CCHCHCC adsorbed on the Al/Ir termination of IrAl(110) was studied in rev-vdW-DF2, where its q_ads (Bader) equals -1.60 e, its ΔΦ_ads at an area of 1.02 nm² per adsorbate equals -0.53 eV and its harmonic ν_max of the adsorbate equals 3087 cm⁻¹.

Within rev-vdW-DF2, the AlO/Ru(0001) adsorption system is found to have a q_ads (Bader) of 0.04 e, a ΔΦ_ads at an area of 1.02 nm² per adsorbate of -0.41 eV and a harmonic ν_max of the adsorbate of 599 cm⁻¹.

OsO4 adsorbed on the hydroxylated (0001) surface of α-Al2O3, with 15.3 bridging OH groups per nm² (coverage 0.73 per nm², intact) was studied in r2SCAN+rVV10, where its adsorbate net charge from Bader analysis equals -0.08 e and its ΔE_vac on adsorption equals 0.28 eV.

Within rev-vdW-DF2, cyclo[C(CH2CH3)(SiCl)CHCHCHCH] adsorbed on Ni/Si-terminated NiSi(010) (axes b < a < c) is found to have a q_ads (Bader) of -1.14 e, a ΔΦ_ads at an area of 1.16 nm² per adsorbate of -0.49 eV and a harmonic ν_max of the adsorbate of 3087 cm⁻¹.

adsorbed HfCl4 on 4H-SiC(0001):OH with every surface Si site bearing one OH (coverage 1.02 per nm², intact) was studied in r2SCAN+rVV10 (remark: an idealized termination), where its adsorbate net charge from Bader analysis equals 0.02 e and its ΔE_vac on adsorption equals 0.07 eV.

Within r2SCAN+rVV10, AlMe2Cl adsorbed on Si(100)-(2×1), with one NH2 and one H on each dimer, and every NH2 on the same side of the row (coverage 0.85 per nm², intact) is found to have an adsorbate net charge from Bader analysis of 0.00 e and a ΔE_vac on adsorption of 0.66 eV.

Within r2SCAN+rVV10, SiMe3(NMe2) adsorbed on bare Si0.5Ge0.5(100), with buckled dimers (p(2×2)) (coverage 0.82 per nm², intact) (remark: one random arrangement of the alloy) is found to have an adsorbate net charge from Bader analysis of -0.06 e and a ΔE_vac on adsorption of -1.31 eV.

Within rev-vdW-DF2, atomic N adsorbed on Mo(110) precovered with 16.9 Si per nm² (1.12 nm² cell) is found to have a q_ads (Bader) of -2.26 e, a work function change upon adsorption, ΔΦ of 0.12 eV and a harmonic ν_max of the adsorbate of 634 cm⁻¹.

NH2 on Rh(111) at an initial Cp coverage of 1.9 nm⁻² (1.57 nm² cell) was studied in rev-vdW-DF2, where its q_ads (Bader) equals -0.27 e, its work function change upon adsorption, ΔΦ equals -0.19 eV and its harmonic ν_max of the adsorbate equals 3414 cm⁻¹.

Within r2SCAN+rVV10, MgCp2 adsorbed on amorphous SiO2 with 4.1 OH per nm² (coverage 0.69 per nm², intact) (remark: partly dissociated, with a bond stretched by over 18%; one small patch, and a learned potential made the glass; the surface is metastable, as it has a lower form) is found to have an adsorbate net charge from Bader analysis of 0.16 e and a ΔE_vac on adsorption of 0.33 eV.

Within r2SCAN+rVV10, EtOH adsorbed on fluorinated monoclinic HfO2(001), with 7.6 bridging F per nm² (coverage 0.95 per nm², intact) (remark: one of several forms of this termination; the surface is metastable, as it has a lower form) is found to have an adsorbate net charge from Bader analysis of 0.07 e and a ΔE_vac on adsorption of -0.75 eV.

Within rev-vdW-DF2, (CH3)3CNH2 adsorbed on the Ir(111) surface precovered with 11.6 × 10^14 F atoms/cm² (1.03 nm² cell) is found to have a q_ads (Bader) of 0.69 e, a work function change upon adsorption, ΔΦ of -1.91 eV and a harmonic ν_max of the adsorbate of 3243 cm⁻¹.